Relaxed structures from a DFT study of B on Ga's site next to Cd on Ga's site in GaN (P63mc)

They can include metastable forms and reference structures, such as a clean host or a free molecule. Learned potentials proposed many of the starting structures, and made any amorphous part.

A periodic cell (BCdGa148N150, net moment 1 μB), relaxed in HSE06:
300
Lattice="15.9242 0 0 -7.9621 13.7908 0 0 0 15.534" pbc="T T T"
Ga -0.062 1.833 0.001
Ga 9.619 1.845 0.008
B 12.714 1.764 0.014
Ga 11.124 4.548 0.032
Ga 4.787 4.595 -0.001
Ga 7.957 4.598 0.004
Ga 9.564 7.344 -0.001
Ga -3.189 7.396 -0.001
Ga 6.372 7.356 -0.001
Ga -4.79 10.131 0.002
Ga 1.611 10.145 -0.001
Ga 4.779 10.109 0
Ga -6.382 12.87 0.003
Ga 0.01 12.881 0.001
Ga 3.231 12.902 0.009
Ga 6.32 12.919 0.004
N 12.73 1.821 1.675
N -0.009 1.838 1.948
N 3.177 1.837 1.947
N 6.371 1.838 1.95
N 1.586 4.594 1.948
N 3.188 12.867 1.95
N 6.362 12.868 1.949
N 9.557 1.84 1.95
N 4.777 4.595 1.952
N 7.959 4.596 1.953
N 11.141 4.588 1.96
N -3.189 7.363 1.954
N -0.008 7.357 1.95
N 3.18 7.353 1.95
N 6.37 7.353 1.952
N 9.558 7.35 1.951
N -4.783 10.118 1.955
N -1.595 10.117 1.95
N 1.594 10.119 1.951
N 4.776 10.108 1.952
N 7.959 10.114 1.95
N -6.375 12.869 1.954
N -3.188 12.872 1.951
N 0 12.872 1.952
N -1.614 4.588 2.146
Ga 11.173 0.929 2.521
Ga 14.299 0.934 2.516
Ga 1.582 0.918 2.582
Ga 4.772 0.921 2.583
Ga 7.964 0.918 2.585
Ga 12.725 3.625 2.554
Ga 0.001 3.671 2.612
Ga 3.179 3.677 2.585
Ga 6.366 3.676 2.59
Ga 9.544 3.675 2.595
Ga -1.603 6.444 2.617
Ga 1.583 6.433 2.584
Ga 4.774 6.435 2.586
Ga 7.962 6.436 2.589
Ga 11.154 6.434 2.591
Ga -3.188 9.199 2.59
Ga -0.001 9.196 2.585
Ga 3.182 9.191 2.587
Ga 6.369 9.192 2.589
Ga 9.552 9.193 2.586
Ga 4.777 11.944 2.588
Ga -4.781 11.955 2.59
Ga -1.595 11.954 2.586
Ga 1.592 11.955 2.587
Ga 7.957 11.954 2.584
N 1.587 0.917 4.536
N 4.775 0.921 4.538
N 7.962 0.919 4.537
N 11.158 0.923 4.492
N 14.311 0.927 4.491
N 12.717 3.645 4.524
N 3.184 3.677 4.54
N 6.368 3.676 4.542
N 9.547 3.677 4.541
N 1.588 6.434 4.541
N 4.776 6.435 4.54
N 7.961 6.434 4.542
N 11.147 6.431 4.544
N -3.189 9.197 4.544
N 0 9.197 4.54
N 3.183 9.194 4.54
N 6.368 9.193 4.542
N 9.551 9.192 4.54
N 4.774 11.947 4.536
N -4.78 11.954 4.543
N -1.594 11.954 4.54
N 1.591 11.955 4.538
N 7.958 11.952 4.537
N 0.01 3.669 4.563
N -1.598 6.45 4.569
Ga -1.604 4.588 5.144
Ga -0.012 1.831 5.164
Ga 3.179 1.838 5.173
Ga 6.369 1.837 5.176
Ga 9.561 1.834 5.159
Ga 12.733 1.829 5.179
Ga 1.593 4.596 5.184
Ga 4.775 4.596 5.175
Ga 7.958 4.596 5.181
Ga 11.145 4.588 5.171
Ga -3.19 7.36 5.188
Ga -0.001 7.358 5.184
Ga 3.182 7.354 5.173
Ga 6.368 7.354 5.177
Ga 9.554 7.353 5.177
Ga -4.781 10.115 5.177
Ga -1.594 10.115 5.175
Ga 1.592 10.115 5.175
Ga 4.775 10.112 5.178
Ga 7.959 10.114 5.177
Ga -6.374 12.871 5.175
Ga -3.187 12.873 5.176
Ga -0.001 12.872 5.176
Ga 3.186 12.877 5.157
Ga 6.364 12.878 5.155
N -0.006 1.833 7.121
N 3.182 1.837 7.127
N 6.37 1.837 7.131
N 9.556 1.836 7.117
N 12.736 1.833 7.129
N -1.599 4.593 7.114
N 1.591 4.595 7.137
N 4.777 4.596 7.129
N 7.963 4.595 7.135
N 11.145 4.594 7.127
N -3.19 7.356 7.14
N 0 7.357 7.137
N 3.186 7.356 7.127
N 6.369 7.354 7.131
N 9.553 7.354 7.131
N -4.781 10.114 7.13
N -1.594 10.116 7.128
N 1.593 10.116 7.129
N 4.777 10.115 7.132
N 7.96 10.114 7.131
N -6.374 12.871 7.129
N -3.187 12.872 7.13
N 0 12.873 7.131
N 3.185 12.873 7.115
N 6.367 12.871 7.112
Ga 1.588 0.919 7.763
Ga 4.775 0.92 7.766
Ga 7.965 0.921 7.765
Ga 11.142 0.915 7.759
Ga 14.331 0.912 7.757
Ga -0.009 3.674 7.759
Ga 3.185 3.675 7.764
Ga 6.368 3.676 7.766
Ga 9.557 3.672 7.766
Ga 12.74 3.678 7.758
Ga -1.594 6.429 7.761
Ga 1.594 6.437 7.762
Ga 4.776 6.435 7.764
Ga 7.962 6.435 7.767
Ga 11.143 6.431 7.767
Ga -3.187 9.198 7.765
Ga -0.001 9.198 7.764
Ga 3.184 9.194 7.764
Ga 6.369 9.194 7.766
Ga 9.552 9.194 7.767
Ga -4.78 11.953 7.765
Ga -1.594 11.954 7.766
Ga 1.595 11.955 7.763
Ga 4.776 11.956 7.762
Ga 7.956 11.954 7.764
N 1.588 0.92 9.718
N 4.776 0.921 9.721
N 7.968 0.923 9.723
N 11.142 0.916 9.709
N 14.33 0.911 9.703
N -0.007 3.673 9.723
N 3.188 3.674 9.715
N 6.371 3.676 9.72
N 9.559 3.671 9.727
N 12.741 3.676 9.715
N -1.593 6.43 9.721
N 1.596 6.438 9.711
N 4.778 6.435 9.718
N 7.963 6.434 9.722
N 11.143 6.427 9.721
N -3.186 9.199 9.716
N 0 9.201 9.716
N 3.185 9.195 9.718
N 6.37 9.194 9.72
N 9.553 9.192 9.722
N -4.78 11.954 9.718
N -1.592 11.955 9.72
N 1.597 11.957 9.721
N 4.777 11.957 9.722
N 7.955 11.954 9.721
Ga 12.74 1.829 10.321
Ga 1.595 4.598 10.339
Ga -3.19 7.359 10.343
Ga 0.005 7.359 10.341
Ga -0.012 1.827 10.356
Ga 3.18 1.837 10.357
Ga 6.371 1.837 10.357
Ga 9.563 1.833 10.368
Ga -1.597 4.594 10.367
Ga 4.777 4.596 10.353
Ga 7.964 4.595 10.353
Ga 11.153 4.591 10.36
Ga 3.185 7.356 10.354
Ga 6.37 7.354 10.355
Ga 9.555 7.353 10.359
Ga -4.779 10.116 10.354
Ga -1.593 10.115 10.355
Ga 1.594 10.117 10.354
Ga 4.777 10.115 10.352
Ga 7.961 10.115 10.357
Ga -6.373 12.872 10.354
Ga -3.187 12.872 10.355
Ga 0.001 12.873 10.355
Ga 3.186 12.878 10.365
Ga 6.367 12.878 10.368
N -0.029 1.812 12.31
N 3.175 1.836 12.312
N 6.376 1.836 12.313
N 9.58 1.829 12.334
N 12.738 1.821 12.257
N -1.605 4.589 12.347
N 1.603 4.603 12.284
N 4.782 4.596 12.306
N 7.968 4.594 12.308
N 11.164 4.58 12.33
N 9.561 7.349 12.316
N -3.2 7.367 12.287
N 0.012 7.367 12.286
N 3.188 7.357 12.307
N 6.373 7.354 12.309
N -4.783 10.118 12.306
N -1.593 10.117 12.308
N 1.598 10.125 12.308
N 4.778 10.115 12.306
N 7.96 10.118 12.313
N -6.375 12.87 12.306
N -3.187 12.873 12.309
N 0.002 12.874 12.309
N 3.191 12.891 12.328
N 6.362 12.89 12.332
Ga 1.575 0.916 12.95
Ga 4.774 0.921 12.945
Ga 7.973 0.919 12.949
Ga 12.74 3.612 12.93
Ga 0.028 3.659 12.919
Ga 3.185 3.679 12.941
Ga 6.372 3.676 12.942
Ga 9.554 3.674 12.944
Ga 1.59 6.436 12.938
Ga 4.778 6.435 12.944
Ga 7.965 6.434 12.945
Ga 11.159 6.428 12.946
Ga -1.595 6.473 12.922
Ga -3.19 9.201 12.944
Ga 0.005 9.202 12.942
Ga 3.185 9.195 12.943
Ga 6.37 9.194 12.943
Ga 9.555 9.195 12.945
Ga 4.778 11.949 12.946
Ga -4.782 11.956 12.944
Ga -1.593 11.956 12.944
Ga 1.598 11.964 12.946
Ga 7.955 11.961 12.949
Ga 11.191 0.935 12.985
Ga 14.286 0.939 12.994
N 0.147 3.574 14.816
N -1.605 6.633 14.821
N 1.552 0.9 14.902
N 4.778 0.925 14.899
N 8.01 0.93 14.903
N 12.532 3.238 14.921
N 3.211 3.675 14.892
N 6.379 3.675 14.895
N 9.545 3.671 14.895
N 1.587 6.436 14.893
N 4.78 6.436 14.898
N 7.967 6.433 14.898
N 11.173 6.388 14.906
N -3.207 9.234 14.895
N 0.022 9.242 14.895
N 3.187 9.198 14.896
N 6.37 9.194 14.895
N 9.549 9.193 14.9
N 4.776 11.944 14.895
N -4.788 11.963 14.897
N -1.587 11.969 14.897
N 1.625 12.001 14.9
N 7.926 11.986 14.903
N 11.357 1.023 14.982
N 14.088 1.038 14.988
Ga 3.162 1.836 15.526
Ga 6.385 1.838 15.531
Cd -1.584 4.61 15.532
Ga 1.61 4.586 15.525
Ga 0.004 7.393 15.524
Ga 3.181 7.354 15.53
Ga -1.593 10.125 15.528
Ga 7.95 10.127 15.532
Ga -3.189 12.876 15.532

A periodic cell (BCdGa148N150, charge -1), relaxed in HSE06:
300
Lattice="15.9242 0 0 -7.9621 13.7908 0 0 0 15.534" pbc="T T T"
Ga 11.16 4.494 -0.001
Ga 4.789 4.594 0.001
Ga 7.959 4.592 0.002
Ga 6.376 7.356 -0.001
Ga -4.788 10.124 0.002
Ga 1.61 10.142 -0.001
Ga 4.781 10.114 0
Ga -6.385 12.872 0.002
Ga 0.01 12.877 0
Ga 3.228 12.91 0.006
N 12.719 1.835 1.675
N -0.01 1.842 1.946
N 3.177 1.837 1.949
N 9.553 1.839 1.946
N 6.36 12.875 1.945
N 6.37 1.837 1.951
N 1.597 4.597 1.953
N 4.781 4.597 1.956
N 7.958 4.597 1.956
N 11.141 4.588 1.95
N -3.186 7.361 1.955
N 0 7.361 1.954
N 3.185 7.356 1.954
N 6.372 7.355 1.954
N 9.559 7.351 1.951
N -4.782 10.117 1.956
N -1.594 10.115 1.952
N 1.596 10.12 1.954
N 4.779 10.11 1.953
N 7.96 10.117 1.951
N -6.374 12.87 1.955
N -3.188 12.871 1.953
N -0.001 12.871 1.953
N 3.187 12.867 1.953
N -1.595 4.597 2.168
Ga 11.177 0.937 2.512
Ga 14.288 0.948 2.501
Ga 12.736 3.637 2.538
Ga 1.576 0.922 2.578
Ga 4.772 0.921 2.581
Ga 7.966 0.92 2.581
Ga 0.003 3.679 2.609
Ga 3.182 3.678 2.585
Ga 6.369 3.676 2.59
Ga 9.553 3.677 2.585
Ga -1.595 6.439 2.612
Ga 1.586 6.433 2.584
Ga 4.777 6.436 2.587
Ga 7.965 6.435 2.587
Ga 11.157 6.425 2.579
Ga -3.188 9.193 2.587
Ga 0.001 9.195 2.585
Ga 3.184 9.194 2.587
Ga 6.37 9.194 2.588
Ga 9.553 9.192 2.583
Ga 4.777 11.95 2.584
Ga -4.783 11.954 2.589
Ga -1.594 11.952 2.586
Ga 1.595 11.957 2.586
Ga 7.953 11.96 2.58
N 1.588 0.917 4.536
N 4.775 0.92 4.539
N 7.962 0.919 4.537
N 11.157 0.923 4.491
N 14.311 0.929 4.487
N 12.718 3.648 4.523
N 3.188 3.677 4.542
N 6.369 3.676 4.544
N 9.547 3.677 4.537
N 1.591 6.436 4.545
N 4.778 6.436 4.542
N 7.962 6.435 4.542
N 11.148 6.432 4.539
N -3.189 9.198 4.544
N 0.002 9.199 4.543
N 3.185 9.195 4.542
N 6.369 9.194 4.543
N 9.551 9.193 4.54
N 4.775 11.948 4.535
N -4.78 11.954 4.544
N -1.594 11.954 4.542
N 1.591 11.955 4.54
N 7.957 11.954 4.536
N 0.019 3.668 4.567
N -1.595 6.457 4.573
Ga -1.602 4.589 5.132
Ga -0.012 1.833 5.161
Ga 3.179 1.838 5.172
Ga 6.37 1.837 5.175
Ga 9.563 1.836 5.155
Ga 12.733 1.834 5.172
Ga 1.595 4.596 5.185
Ga 4.777 4.596 5.176
Ga 7.962 4.595 5.178
Ga 11.148 4.588 5.165
Ga -3.189 7.358 5.185
Ga 0 7.359 5.185
Ga 3.183 7.355 5.174
Ga 6.37 7.355 5.177
Ga 9.557 7.352 5.174
Ga -4.781 10.114 5.176
Ga -1.594 10.114 5.175
Ga 1.593 10.117 5.176
Ga 4.777 10.114 5.177
Ga 7.96 10.116 5.175
Ga -6.375 12.873 5.173
Ga -3.187 12.873 5.176
Ga -0.001 12.873 5.175
Ga 3.186 12.88 5.154
Ga 6.364 12.884 5.151
N -0.006 1.832 7.12
N 3.182 1.836 7.128
N 6.369 1.837 7.131
N 9.555 1.836 7.114
N 12.736 1.833 7.124
N -1.598 4.594 7.108
N 1.593 4.596 7.139
N 4.778 4.596 7.131
N 7.963 4.595 7.133
N 11.144 4.594 7.123
N -3.191 7.356 7.14
N 0.001 7.358 7.139
N 3.187 7.357 7.129
N 6.37 7.355 7.132
N 9.553 7.355 7.13
N -4.781 10.114 7.131
N -1.594 10.115 7.13
N 1.593 10.116 7.131
N 4.777 10.116 7.132
N 7.961 10.114 7.13
N -6.373 12.871 7.129
N -3.187 12.872 7.131
N 0 12.872 7.131
N 3.184 12.873 7.114
N 6.367 12.872 7.111
Ga 1.586 0.92 7.764
Ga 4.775 0.92 7.768
Ga 7.966 0.921 7.766
Ga 11.143 0.917 7.758
Ga 14.33 0.915 7.757
Ga -0.011 3.675 7.758
Ga 3.185 3.675 7.766
Ga 6.37 3.676 7.767
Ga 9.559 3.672 7.766
Ga 12.741 3.679 7.755
Ga -1.594 6.426 7.761
Ga 1.594 6.437 7.765
Ga 4.777 6.435 7.766
Ga 7.963 6.435 7.767
Ga 11.144 6.429 7.767
Ga -3.187 9.195 7.767
Ga -0.001 9.196 7.767
Ga 3.184 9.195 7.766
Ga 6.369 9.195 7.767
Ga 9.553 9.193 7.767
Ga -4.781 11.953 7.766
Ga -1.593 11.953 7.767
Ga 1.596 11.955 7.764
Ga 4.776 11.958 7.761
Ga 7.955 11.955 7.763
N 1.587 0.92 9.718
N 4.776 0.92 9.722
N 7.967 0.922 9.723
N 11.141 0.915 9.706
N 14.329 0.913 9.702
N -0.008 3.674 9.72
N 3.188 3.674 9.716
N 6.371 3.675 9.72
N 9.558 3.67 9.724
N 12.739 3.675 9.707
N -1.593 6.427 9.72
N 1.596 6.438 9.712
N 4.778 6.435 9.719
N 7.963 6.434 9.721
N 11.143 6.427 9.72
N -3.186 9.197 9.717
N 0 9.199 9.718
N 3.185 9.195 9.719
N 6.37 9.194 9.721
N 9.552 9.192 9.722
N -4.781 11.953 9.719
N -1.593 11.954 9.721
N 1.597 11.956 9.721
N 4.776 11.957 9.721
N 7.955 11.954 9.721
Ga 12.737 1.833 10.329
Ga 1.591 4.597 10.343
Ga -3.188 7.353 10.348
Ga 0.001 7.355 10.347
Ga -0.014 1.831 10.359
Ga 3.179 1.838 10.36
Ga 6.371 1.837 10.359
Ga 9.564 1.833 10.372
Ga -1.603 4.589 10.381
Ga 4.777 4.595 10.356
Ga 7.966 4.593 10.355
Ga 11.155 4.587 10.368
Ga 3.185 7.355 10.357
Ga 6.371 7.354 10.357
Ga 9.558 7.351 10.362
Ga -4.779 10.113 10.357
Ga -1.594 10.113 10.359
Ga 1.593 10.116 10.358
Ga 4.777 10.116 10.354
Ga 7.961 10.116 10.359
Ga -6.374 12.873 10.357
Ga -3.187 12.871 10.358
Ga 0.001 12.872 10.357
Ga 3.186 12.881 10.368
Ga 6.366 12.881 10.37
N -0.028 1.816 12.308
N 3.175 1.836 12.314
N 6.374 1.835 12.314
N 9.576 1.827 12.332
N 12.734 1.818 12.253
N -1.615 4.581 12.345
N 1.603 4.604 12.283
N 4.781 4.596 12.307
N 7.964 4.593 12.306
N 11.158 4.579 12.322
N 9.56 7.349 12.316
N -3.198 7.362 12.289
N 0.011 7.362 12.289
N 3.189 7.357 12.309
N 6.373 7.354 12.309
N -4.782 10.116 12.308
N -1.593 10.113 12.311
N 1.597 10.122 12.31
N 4.779 10.115 12.306
N 7.961 10.118 12.314
N -6.375 12.87 12.307
N -3.187 12.871 12.31
N 0.001 12.871 12.31
N 3.188 12.888 12.327
N 6.363 12.889 12.329
Ga 4.772 0.92 12.948
Ga 0.019 3.666 12.935
Ga 3.182 3.68 12.947
Ga 6.372 3.676 12.946
Ga 1.589 6.434 12.942
Ga 4.778 6.435 12.947
Ga 7.966 6.432 12.947
Ga -1.595 6.454 12.937
Ga -3.189 9.191 12.948
Ga 0.003 9.194 12.948
Ga 3.186 9.195 12.946
Ga 6.37 9.194 12.944
Ga 9.555 9.191 12.948
Ga -4.784 11.954 12.946
Ga -1.593 11.952 12.947
Ga 4.776 11.952 12.949
Ga 1.571 0.919 12.953
Ga 7.973 0.918 12.952
Ga 11.192 0.937 12.999
Ga 14.282 0.946 12.993
Ga 12.721 3.597 13
Ga 9.556 3.674 12.952
Ga 11.16 6.418 12.95
Ga 1.599 11.961 12.95
Ga 7.953 11.963 12.951
N 0.173 3.584 14.821
N -1.594 6.621 14.831
N 1.553 0.899 14.903
N 4.776 0.922 14.901
N 8.004 0.924 14.904
N 12.563 3.285 14.924
N 3.221 3.677 14.896
N 6.375 3.674 14.897
N 9.522 3.67 14.896
N 1.596 6.439 14.895
N 4.784 6.438 14.9
N 7.966 6.432 14.899
N 11.172 6.377 14.905
N -3.206 9.225 14.898
N 0.024 9.236 14.899
N 3.19 9.198 14.898
N 6.371 9.194 14.896
N 9.549 9.189 14.902
N 4.777 11.942 14.895
N -4.789 11.959 14.899
N -1.589 11.963 14.9
N 1.622 11.992 14.902
N 7.925 11.986 14.904
N 11.343 0.994 14.984
N 14.088 1.045 14.973
Ga -0.07 1.85 15.525
Ga 3.159 1.839 15.525
Ga 6.385 1.837 15.53
Ga 9.625 1.844 15.53
B 12.676 1.828 15.502
Cd -1.649 4.546 15.52
Ga 1.61 4.585 15.526
Ga 9.574 7.331 15.53
Ga -3.182 7.373 15.529
Ga 0 7.378 15.526
Ga 3.183 7.355 15.531
Ga -1.592 10.116 15.528
Ga 7.952 10.128 15.531
Ga -3.189 12.874 15.532
Ga 6.314 12.937 15.53

A periodic cell (BCdGa148N150, net moment 1 μB), relaxed in DD-r2SCAN (18.4% exact exchange):
300
Lattice="15.8551 0 0 -7.9275 13.7309 0 0 0 15.4707" pbc="T T T"
Ga -0.059 1.824 0.002
Ga 9.576 1.836 0.008
B 12.658 1.752 0.015
Ga 11.073 4.533 0.034
Ga 4.767 4.575 0
Ga 7.923 4.577 0.004
Ga 6.345 7.324 0
Ga 9.523 7.313 0
Ga -3.175 7.365 0
Ga -4.769 10.088 0.004
Ga 1.605 10.101 0
Ga 4.759 10.065 0.001
Ga 7.916 10.083 -0.001
Ga -6.354 12.813 0.005
Ga -3.174 12.82 -0.001
Ga 0.01 12.824 0.002
Ga 3.216 12.845 0.01
Ga 6.294 12.861 0.005
N 12.676 1.813 1.675
N -0.009 1.83 1.941
N 3.163 1.829 1.94
N 6.344 1.829 1.942
N 9.516 1.832 1.943
N 1.58 4.574 1.941
N 4.757 4.575 1.945
N 7.925 4.576 1.946
N -3.175 7.33 1.947
N -0.007 7.324 1.943
N 3.167 7.321 1.943
N 6.343 7.321 1.945
N 9.517 7.318 1.944
N -4.762 10.074 1.948
N -1.587 10.072 1.943
N 1.588 10.075 1.944
N 4.756 10.064 1.944
N 7.925 10.07 1.943
N -6.346 12.813 1.947
N -3.174 12.816 1.944
N 0 12.816 1.944
N 3.174 12.811 1.943
N 6.335 12.812 1.942
N 11.094 4.568 1.953
N -1.606 4.567 2.14
Ga 11.124 0.924 2.514
Ga 14.238 0.929 2.509
Ga 12.67 3.609 2.548
Ga 1.576 0.914 2.573
Ga 4.752 0.917 2.573
Ga 7.93 0.914 2.576
Ga 0.002 3.654 2.603
Ga 3.166 3.661 2.575
Ga 6.339 3.659 2.58
Ga 9.503 3.658 2.586
Ga -1.595 6.416 2.607
Ga 1.577 6.404 2.574
Ga 4.754 6.407 2.577
Ga 7.928 6.407 2.58
Ga 11.106 6.406 2.582
Ga -3.174 9.159 2.58
Ga -0.001 9.155 2.575
Ga 3.169 9.151 2.577
Ga 6.342 9.152 2.579
Ga 9.511 9.153 2.577
Ga -4.76 11.903 2.581
Ga -1.587 11.902 2.577
Ga 1.586 11.903 2.578
Ga 4.756 11.892 2.578
Ga 7.923 11.902 2.575
N 1.581 0.912 4.519
N 4.755 0.916 4.52
N 7.928 0.915 4.52
N 11.109 0.918 4.475
N 14.25 0.922 4.475
N 12.662 3.629 4.508
N 0.011 3.653 4.546
N 3.17 3.661 4.522
N 6.341 3.66 4.524
N 9.506 3.66 4.523
N 1.582 6.406 4.523
N 4.756 6.407 4.522
N 7.927 6.406 4.524
N 11.099 6.403 4.526
N -3.175 9.157 4.526
N 0 9.157 4.522
N 3.17 9.153 4.522
N 6.341 9.153 4.524
N 9.51 9.152 4.523
N -4.759 11.901 4.525
N -1.587 11.902 4.522
N 1.584 11.902 4.521
N 4.754 11.895 4.518
N 7.924 11.9 4.519
N -1.59 6.422 4.552
Ga -0.011 1.823 5.144
Ga 9.52 1.826 5.139
Ga -1.597 4.568 5.125
Ga 3.172 12.82 5.138
Ga 6.337 12.822 5.135
Ga 3.166 1.829 5.153
Ga 6.342 1.829 5.156
Ga 12.679 1.82 5.16
Ga 1.586 4.576 5.164
Ga 4.755 4.576 5.155
Ga 7.924 4.576 5.161
Ga 11.097 4.568 5.152
Ga -3.176 7.327 5.168
Ga 0 7.326 5.164
Ga 3.169 7.322 5.153
Ga 6.341 7.322 5.157
Ga 9.513 7.321 5.157
Ga -4.76 10.071 5.157
Ga -1.586 10.071 5.155
Ga 1.585 10.071 5.155
Ga 4.755 10.067 5.158
Ga 7.925 10.07 5.157
Ga -6.346 12.815 5.155
Ga -3.173 12.817 5.156
Ga -0.001 12.816 5.156
N -0.006 1.825 7.093
N 3.169 1.828 7.099
N 6.342 1.829 7.102
N 9.515 1.828 7.089
N 12.681 1.825 7.101
N -1.591 4.573 7.086
N 1.585 4.575 7.109
N 4.757 4.576 7.1
N 7.929 4.574 7.106
N 11.097 4.573 7.099
N -3.176 7.324 7.112
N 0 7.325 7.108
N 3.172 7.324 7.098
N 6.342 7.322 7.102
N 9.512 7.322 7.103
N -4.76 10.07 7.102
N -1.587 10.071 7.1
N 1.586 10.072 7.1
N 4.756 10.071 7.103
N 7.926 10.07 7.102
N -6.346 12.815 7.101
N -3.172 12.816 7.102
N 0.001 12.816 7.102
N 3.171 12.817 7.087
N 6.34 12.815 7.084
Ga 1.581 0.915 7.732
Ga 4.755 0.915 7.736
Ga 7.93 0.916 7.735
Ga 11.094 0.911 7.729
Ga 14.27 0.908 7.726
Ga -0.008 3.658 7.728
Ga 3.172 3.658 7.733
Ga 6.341 3.66 7.736
Ga 9.515 3.656 7.736
Ga 12.685 3.661 7.728
Ga -1.587 6.401 7.73
Ga 1.587 6.409 7.732
Ga 4.756 6.407 7.734
Ga 7.927 6.407 7.737
Ga 11.095 6.403 7.736
Ga -3.173 9.158 7.734
Ga -0.001 9.158 7.734
Ga 3.17 9.154 7.734
Ga 6.342 9.153 7.736
Ga 9.511 9.153 7.736
Ga -4.759 11.901 7.734
Ga -1.586 11.901 7.735
Ga 1.588 11.902 7.733
Ga 4.756 11.904 7.731
Ga 7.922 11.902 7.733
N 1.581 0.916 9.679
N 4.756 0.917 9.682
N 7.933 0.918 9.684
N 11.094 0.911 9.67
N 14.269 0.907 9.665
N -0.006 3.657 9.684
N 3.175 3.658 9.676
N 6.344 3.66 9.681
N 9.518 3.655 9.688
N 12.686 3.66 9.676
N -1.586 6.402 9.682
N 1.59 6.41 9.672
N 4.758 6.407 9.679
N 7.929 6.406 9.683
N 11.095 6.4 9.682
N -3.172 9.159 9.677
N 0.001 9.161 9.677
N 3.171 9.155 9.679
N 6.342 9.153 9.681
N 9.512 9.152 9.683
N -4.759 11.902 9.679
N -1.585 11.903 9.68
N 1.591 11.905 9.681
N 4.756 11.905 9.683
N 7.921 11.902 9.682
Ga -0.011 1.819 10.315
Ga 3.167 1.829 10.316
Ga 6.343 1.829 10.316
Ga 9.522 1.824 10.327
Ga 12.685 1.821 10.281
Ga -1.589 4.574 10.326
Ga 1.589 4.578 10.298
Ga 4.757 4.576 10.312
Ga 7.929 4.575 10.312
Ga 11.104 4.571 10.318
Ga -3.176 7.327 10.301
Ga 0.005 7.327 10.3
Ga 3.172 7.323 10.313
Ga 6.342 7.322 10.314
Ga 9.514 7.322 10.318
Ga -4.758 10.072 10.313
Ga -1.586 10.071 10.314
Ga 1.587 10.073 10.313
Ga 4.756 10.07 10.311
Ga 7.927 10.071 10.316
Ga -6.345 12.816 10.313
Ga -3.173 12.816 10.314
Ga 0.001 12.816 10.314
Ga 3.173 12.822 10.324
Ga 6.34 12.822 10.327
N 12.683 1.813 12.208
N 1.597 4.583 12.234
N -3.186 7.335 12.237
N 0.013 7.335 12.236
N -0.028 1.804 12.259
N 3.161 1.828 12.263
N 6.349 1.828 12.263
N 9.538 1.821 12.284
N -1.597 4.569 12.298
N 4.762 4.576 12.256
N 7.934 4.574 12.258
N 11.115 4.56 12.279
N 3.175 7.325 12.258
N 6.346 7.322 12.259
N 9.52 7.317 12.266
N -4.761 10.074 12.256
N -1.586 10.072 12.259
N 1.592 10.081 12.258
N 4.758 10.07 12.256
N 7.926 10.074 12.263
N -6.347 12.814 12.257
N -3.173 12.817 12.259
N 0.003 12.818 12.259
N 3.178 12.834 12.278
N 6.335 12.833 12.282
Ga 1.569 0.911 12.898
Ga 4.754 0.916 12.894
Ga 7.938 0.914 12.897
Ga 11.142 0.929 12.933
Ga 14.225 0.935 12.941
Ga 0.03 3.643 12.868
Ga 12.685 3.598 12.873
Ga 3.172 3.663 12.89
Ga 6.344 3.66 12.891
Ga 9.513 3.658 12.892
Ga -1.587 6.446 12.87
Ga 1.584 6.408 12.886
Ga 4.758 6.407 12.892
Ga 7.93 6.406 12.893
Ga 11.111 6.401 12.894
Ga -3.176 9.161 12.892
Ga 0.005 9.162 12.891
Ga 3.172 9.155 12.891
Ga 6.343 9.153 12.891
Ga 9.514 9.155 12.893
Ga -4.761 11.904 12.892
Ga -1.585 11.904 12.892
Ga 1.592 11.911 12.894
Ga 4.757 11.896 12.895
Ga 7.921 11.908 12.897
N 1.547 0.895 14.842
N 4.758 0.92 14.839
N 7.975 0.925 14.843
N 0.15 3.557 14.755
N 3.199 3.659 14.832
N 6.352 3.659 14.835
N 9.504 3.655 14.835
N 1.581 6.408 14.833
N 4.76 6.408 14.838
N 7.933 6.405 14.838
N 11.125 6.362 14.845
N -1.598 6.609 14.76
N -3.193 9.195 14.835
N 0.023 9.202 14.835
N 3.174 9.157 14.836
N 6.343 9.153 14.835
N 9.508 9.153 14.84
N -4.767 11.911 14.837
N -1.579 11.916 14.837
N 1.618 11.948 14.84
N 4.756 11.892 14.835
N 7.893 11.933 14.843
N 11.303 1.014 14.92
N 14.033 1.031 14.925
N 12.472 3.227 14.856
Ga 3.149 1.828 15.463
Ga 6.357 1.829 15.469
Cd -1.576 4.591 15.469
Ga 1.605 4.565 15.462
Ga 3.168 7.322 15.468
Ga 0.005 7.362 15.462
Ga -1.586 10.081 15.466
